monoclinic La$_3$Ni$_2$Si$_4$ (No. 12); r²SCAN; electronic density of states at the Fermi level N(E$_F$): 0.51 per eV per atom
orthorhombic Au$_3$GaLa$_2$ (No. 44); r²SCAN; ε$_2$ at 0.5 eV excluding the intraband (Drude) term: 89; ε$_2$ at 0.75 eV excluding the intraband (Drude) term: 45; ε$_2$ at 1 eV excluding the intraband (Drude) term: 39; ε$_2$ at 1.25 eV excluding the intraband (Drude) term: 23; ε$_2$ at 1.5 eV excluding the intraband (Drude) term: 15; ε$_2$ at 2 eV excluding the intraband (Drude) term: 12
NaCu2NiCl6 (P-1); r2SCAN+U; E$_{hull}$: 38 meV atom⁻¹; density: 3.25 g/cm3
monoclinic Ba$_8$PSn$_2$ (No. 12); r²SCAN; calculated electronic band gap: 0.00 eV
La3Ni2Pd2Si4 (Immm); r²SCAN; V$_{zz}$ at the Ni nucleus: 4.76 ×10²¹ V/m²; EFG asymmetry parameter η at the Ni site: 0.72; Ni quadrupolar coupling magnitude: 18.7 MHz; frequency of the uppermost Ni NQR line: 10.1 MHz; V$_{zz}$ at the Pd nucleus: 2.60 ×10²¹ V/m²; EFG asymmetry parameter η at the Pd site: 0.44
CeMnH5 (Cmcm, #63); HSE; calculated min. direct gap: 1.59 eV
orthorhombic CdHg$_2$STe$_2$ (No. 36); r2SCAN+rVV10; energy offset between the first and second valence bands: 0.00 eV
orthorhombic Ag$_6$Al$_5$Mg (No. 65); r²SCAN; resistivity × MFP, worst axis: 12.4 ×10⁻¹⁶ Ω m²
Na2H2P2O6·6H2O (C2/c); r2SCAN+rVV10; 11 component of the elastic stiffness tensor in Voigt notation: 63.7 GPa; 12 component of the elastic stiffness tensor in Voigt notation: 20.8 GPa; 13 component of the elastic stiffness tensor in Voigt notation: 21.4 GPa; 22 component of the elastic stiffness tensor in Voigt notation: 59.0 GPa; 23 component of the elastic stiffness tensor in Voigt notation: 22.5 GPa; 33 component of the elastic stiffness tensor in Voigt notation: 51.5 GPa
rhombohedral chromium(III) fluoride (No. 167); r2SCAN+U; DOS effective mass m$_d$* of the conduction band: 11 m_e; effective density of states in the conduction band at room temperature: 8.8e+20 per cm³; separation between the lowest conduction band and the next one of the same spin: 0.00 eV; effective mass of a hole (m*$_h$): 14 m_e; density of states effective mass of holes: 29 m_e; hole effective density of states (Nv) at room temperature: 3.9e+21 per cm³
monoclinic Li$_4$NaO$_5$Ta (No. 12); r2SCAN shifted to the HSE06 gap; n$_∞$: 1.81; electronic dielectric constant: 3.28; real refractive index (589 nm): 1.84; static electronic birefringence: 0.034; birefringence value (Δn) at λ = 589 nm: 0.036; Abbe number V$_d$: 34
monoclinic C$_{13}$H$_{18}$N$_2$O (No. 4); r2SCAN with spin–orbit coupling; r2SCAN band gap with spin-orbit coupling: 3.87 eV
monoclinic C$_6$H$_2$BrF$_3$ (No. 7); r2SCAN+rVV10 shifted to the HSE06 gap; n$_∞$: 1.74; electronic dielectric constant: 3.03; real refractive index (589 nm): 1.78; static electronic birefringence: 0.310; birefringence value (Δn) at λ = 589 nm: 0.341; Abbe number V$_d$: 26
orthorhombic Ba$_2$NpRbS$_5$ (No. 71), 237Np nuclear gamma resonance (NGR) spectrum; r2SCAN+rVV10; Np Mössbauer shift δ (w.r.t. NpAl$_2$): -23 mm/s
CaCl2F2 (C2/m); r2SCAN+rVV10; E$_{hull}$: 114 meV atom⁻¹; cohesive energy E$_c$: 3.86 eV atom⁻¹; density: 2.59 g/cm3
MnNi2Zn (Fm-3m); r²SCAN; incompressibility: 163 GPa
monoclinic AgAu$_6$GeSr$_2$ (No. 12); r²SCAN; CIE L*: 84; CIELAB red-green coordinate a*: 1; colour coordinate b*: 3; CIELAB chroma C*: 3
CaBi2PdO6 (R3); r²SCAN; electron effective mass m*: 1.20 m_e
tetragonal AgPd$_2$Sr$_5$ (No. 140); r²SCAN; strontium 4d density of states at the Fermi energy per eV per strontium atom: 0.70; palladium 4d density of states at the Fermi energy per eV per palladium atom: 0.11; silver 4d density of states at the Fermi energy per eV per silver atom: 0.029
monoclinic AcCs$_2$NpSe$_4$ (No. 10); r2SCAN+rVV10; average volume per atom: 36.1 Å³/atom
orthorhombic Al$_4$Pd$_2$Y$_5$ (No. 55); r²SCAN; shear elastic modulus: 40.6 GPa; Young's modulus: 103 GPa; Poisson ratio: 0.27; density: 5.13 g/cm3; bulk modulus: 75.4 GPa; elastic anisotropy (universal index): 0.39
Ca3MgO (Pm-3m); r²SCAN; V$_{zz}$ at the Ca nucleus: -2.68 ×10²¹ V/m²; EFG asymmetry parameter η at the Ca site: 0.00; Ca quadrupolar coupling magnitude: 2.65 MHz; frequency of the uppermost Ca NQR line: 0.568 MHz; V$_{zz}$ at the Mg nucleus: 0.00 ×10²¹ V/m²; V$_{zz}$ at the O nucleus: 0.00 ×10²¹ V/m²
rhombohedral Bi$_3$InSe$_6$ (No. 160); r2SCAN+rVV10; shear elastic modulus: 15.6 GPa; Young's modulus: 40.7 GPa; Poisson ratio: 0.30; density: 7.18 g/cm3; bulk modulus: 30.8 GPa; elastic anisotropy (universal index): 0.65
tetragonal Al$_3$Ga$_4$La$_2$Zn (No. 115); r²SCAN; volume-normalised absorption cross-section of a small spherical particle in water over 400–700 nm: 11 μm²/μm³; volume-normalised absorption cross-section of a small spherical particle in water over 700–1350 nm: 4.0 μm²/μm³